Simulation summary

Compound  Case  Functional  Remark  E_bind (>0 if bound) with respect to 2 separate F_i at 7.0 Å inside a-InGaZnO4, E_F at the a-InGaZnO4 valence-band maximum [eV]
model 2 of an O vacancy with added 2 F near the a-SiO2/a-InGaZnO4 interface  1.2 Å into the a-InGaZnO4 from interface 1  hybrid DFT (HSE06)  one site in one model; the defect moves or rebonds away from this site; a nearby site is lower; a lower state of another sort isn't counted; a lower structure may be missing; not checked against measurements  2.04